Simulation summary

crystal  symmetry  case  functional  remark  result
BaCu2O2  I4_1/amd, #141  Rh_Cu, 1 out of 12  vdW-DF2  doubtful: it includes the strain energy of another functional's geometry  energy of substitution 1.53 eV
Zr2NbSi2  P4/mbm, #127  W_Nb, 1 out of 6  HSE06  -  density of electronic states g(E) within roughly 0.4 eV on either side of the Fermi level 0.336 states/eV per atom
Pd4SeS7  R3, #146  -  GGA-PBEsol  -  density of electronic states g(E) within roughly 0.4 eV on either side of the Fermi level 0.582 states/eV per atom
Ni3Pt3Al2  Fmmm  -  EAM (force field)  doubtful: it relaxed to a cell whose proportions differ from the given one's by over 8%  ΘD (elastic) 280.9 K